DFT results

| Formula | Symmetry | Functional | Result |
|---|---|---|---|
| intermetallic SrCa$_2$Ag$_2$ | I4/mmm | r2SCAN meta-GGA | resistivity × MFP, worst axis 21.0 ×10⁻¹⁶ Ω m² |
| Ca8InN4 | I4/m | r2SCAN meta-GGA | resistivity × MFP, worst axis 782 ×10⁻¹⁶ Ω m²; spin polarization of the current -29 % |
| magnesium titanium rhodium boride (Mg$_2$TiRh$_5$B$_2$) | P4/mbm | r2SCAN meta-GGA | resistivity × MFP, worst axis 30.8 ×10⁻¹⁶ Ω m² |
| strontium germanide (Sr$_2$Ge$_3$) | Cmcm | r2SCAN meta-GGA | resistivity × MFP, worst axis 56.3 ×10⁻¹⁶ Ω m² |